{"compound": "orthorhombic CoNi(0 1 0)", "space_group": "Pbcm", "method": "r²SCAN", "electron work function [eV]": 4.8}